First-principles data

Q: What does DFT-HSE06 give for As-site Te in SrCaCu2As2 (space group P-3m1) (substitution level 1/8) (remark: doubtful: it includes the strain energy of another functional's geometry)?
A: The substitution energy is 0.71 eV.